Pb3MgSe2Te2 (Cmm2, orthorhombic) was studied in PET-MAD-S 1.6 (machine-learned potential), where its atomic volume equals 32 Å³/atom.
Within r²SCAN, ruthenium nickel silicide (Ru2NiSi2) (I4mm, tetragonal) is found to have a ρ of 8.729 g cm⁻³, an average nearest-neighbor distance ⟨d_NN⟩ of 2.418 Å, an a-axis lattice constant of 2.880 Å, a lattice constant c of 14.54 Å and a mean radius of the first coordination shell around the silicon site of 2.586 Å.
mercurous iodide (F-43m, cubic) (at a pressure of 0.5 GPa) was studied in GGA-PBEsol, where its D(E) averaged from about 0.2 eV below to about 0.2 eV above E_F equals 0.785 states/eV per atom and its Fermi-surface average of v_F equals 3.759 10⁵ m/s.
intermetallic IrNiPd4 (Amm2, orthorhombic) (biaxially strained by -0.75% in the (001) plane) was studied in MACE-MPA-0 (machine-learned potential), where its atomic volume equals 14 Å³/atom.
Mo2WS2Se4 (Cm, monoclinic) was studied in PBEsol+DMFT, where its largest long-lived d-shell local moment in the paramagnetic state equals 0.052 Bohr magnetons and its largest instantaneous d-shell magnetic moment equals 1.751 Bohr magnetons.
Ti6C3S2 (C2/m, monoclinic) was studied in HSEsol, where its atomic volume equals 13 Å³/atom.
Within PET-OMat-S (machine-learned potential), zinc cyanamide (P63/mmc, hexagonal) is found to have an incompressibility of 100 GPa.
intermetallic Ag2Rh5 (I4/mmm, tetragonal) was studied in GGA-PBEsol, where its formation energy per atom equals 0.1 eV per atom.
intermetallic Mn5Rh (Amm2, orthorhombic) was studied in GGA-PBEsol, where its D(E) averaged from about 0.2 eV below to about 0.2 eV above E_F equals 1.216 states/eV per atom.
Within rMS-RPBEl, intermetallic FeIrPt6 (I4/mmm, tetragonal) (biaxially strained by +2% in the (001) plane) is found to have a D(E) averaged from about 0.2 eV below to about 0.2 eV above E_F of 0.826 states/eV per atom, a degree of spin polarisation around E_F of 12.30 %, a highest spin moment of any atom of 3.398 Bohr magnetons, an E(ε) − E(0) of 13.51 meV per atom and a mean in-plane stress σ_∥ (positive = tensile) of 7.142 GPa.
intermetallic Ta4FeCu3 (P4/mmm, tetragonal) was studied in LDA (remark: doubtful: it includes the strain energy of another functional's geometry), where its formation energy per atom equals 0.1 eV per atom.
Within HSE06+D3, Bi2Sb2STe5 (P2/m, monoclinic) (biaxially strained by +1.5% in the (001) plane) is found to have a longest Bi bond length in the first coordination shell of 3.182 Å and a (001) out-of-plane strain of -1.726 %.
intermetallic W2NiPt (Pmmm, orthorhombic) was studied in GGA-PBEsol (remark: without LO-TO splitting), where its highest-frequency Γ mode without LO–TO splitting equals 223 cm⁻¹.
manganese diboride (P6/mmm, hexagonal) (in the unit cell of NbB2) was studied in LDA, where its magnetic moment per atom equals 0.8 μB/atom. In the lab, unstrained MnB2 (P6/mmm) shows a saturation moment per atom of 0.19 μB (per Mn atom, corrected for Mn3B4 impurity).
Within LDA, Si3H10Cl2N2O4 (P-1, triclinic) is found to have a theoretical minimum vertical band gap of 4.398 eV.
Ge2AsP (Amm2, orthorhombic) was studied in WC, where its D(E) averaged from about 0.4 eV below to about 0.4 eV above E_F equals 0.244 states/eV per atom.